Computed values

Formula	Symmetry	System	Functional	Remark	Result
Mn₆FePt	P4/mmm	-	r²SCAN	-	field gradient Vzz (Pt) -0.56 ×10²¹ V/m²; field gradient's asymmetry (Pt) 0.00
CaTiTeO₆	P312	Ti antisite on the Te site (Ti(Te)), in the growth that favours it most	r²SCAN with HSE06 band edges	further charges may be stable	formation energy with Fermi level in mid gap 2.34 eV
Ba₃Sr₂CaTe₆	C2/m	-	r²SCAN+rVV10 and r²SCAN	-	hole polaron mass 0.76 m_e
C₂H₉NO₆P₂	P1̄	valence-band holes	HSE06 + spin-orbit coupling	-	highest power factor over relaxation time (600 K) 16 ×10¹⁰ W/(m K² s); highest power factor over relaxation time (900 K) 18 ×10¹⁰ W/(m K² s)
polar orthorhombic HfO₂	Pca2₁	-	r²SCAN	-	electron polaron mass 5.4 m_e
Sc₃IrGa₃Ge₂	P6̄2m	-	r²SCAN	-	field gradient Vzz (Ir) 4.13 ×10²¹ V/m²; field gradient's asymmetry (Ir) 0.00
P63/mmc Cd(0001) on Fd-3m MgSc2S4(100)	-	-	r²SCAN+rVV10	this method failed a lab check: work of separation	work of separation 0.55 J/m²
MnCu₆Au₂	C2/m	-	r²SCAN	-	field gradient Vzz (Au) 5.62 ×10²¹ V/m²; field gradient's asymmetry (Au) 0.74
Hf₃GeO₈	I4̄2m	substitutional Tb impurity at the Hf site (Tb(Hf)), site 2a at 0 0 0, in the growth that favours it most	r²SCAN with HSE06 band edges	-	formation energy with Fermi level at valence band top (charge 0) 1.90 eV; formation energy with Fermi level at valence band top (charge -1) 2.62 eV
MnN	P6₃/mmc	-	r²SCAN	-	mean Bader basin volume (Mn) 9.0 Å³; mean Bader basin volume (N) 12.4 Å³
zircon-type ScVO₄	I4₁/amd	substitutional Cl impurity at the O site (Cl(O)), in the growth that favours it most	r²SCAN with HSE06 band edges	further charges may be stable	formation energy with Fermi level in mid gap 1.25 eV
ScPt₂Zn	Pmmn	-	r²SCAN	-	field gradient Vzz (Pt) -13.2 ×10²¹ V/m²; field gradient's asymmetry (Pt) 0.40
ordered Ba₀.₅Ca₀.₅P₂O₆	P2₁/c	at 300 K	r²SCAN	-	frequency below which heat is carried in 100 nm grains (50%) 53 cm-1
Ag₂PO₃F	C2/c	substitutional Cd impurity at the Ag site (Cd(Ag)), site 4a at 0 0 0, in the growth that favours it most	r²SCAN with HSE06 band edges	further charges may be stable	formation energy with Fermi level at valence band top (charge +1) -0.73 eV
Ba₂BiInS₅	Cmc2₁	-	HSE06 + spin-orbit coupling	-	undoped Seebeck coefficient (a, 900 K) -499 μV/K; undoped Seebeck coefficient (b, 900 K) -31 μV/K; undoped Seebeck coefficient (c, 900 K) 1023 μV/K
SrTa₄O₁₁	P6₃22	electrons in the conduction band	r²SCAN + spin-orbit coupling	-	highest power factor over relaxation time (300 K) 8.8 ×10¹⁰ W/(m K² s); highest power factor over relaxation time (600 K) 13 ×10¹⁰ W/(m K² s); highest power factor over relaxation time (900 K) 16 ×10¹⁰ W/(m K² s)